Simulation summary

Crystal  System  Functional  Remark  Bond length Si-Si [Å]  Bond length Si-O (to the adsorbate) [Å]
Si(110), with one H on each top Si atom  surface Si atom (bonded to 3 Si, and to O of the adsorbate; level with the adsorbate-free surface's top heavy atom) beside reacted MoO2Cl2 (turned into Cl2HMoO2 (with H from the slab, on Si)), coverage 0.80 per nm²  r2SCAN+rVV10  other products may be lower  2.35  1.67